β-trisilicon tetranitride, nitrogen-site arsenic (As_N), at the 6h position with 3 Si nearest neighbours, average bond length 1.74 Å by HSE06 (remark: this charge state isn't settled) -> As–Si nearest-neighbour bond length for charge +2 2.30 Å, As off-site displacement, q = +2 1.24 Å, As–Si nearest-neighbour bond length for charge 0 2.16 Å, As off-site displacement, q = 0 0.93 Å, As–Si nearest-neighbour bond length for charge -2 2.21 Å, As off-site displacement, q = -2 0.95 Å